## MoRhP (Pnma)
r2SCAN results
density of states at the Fermi level: 0.34 per eV per atom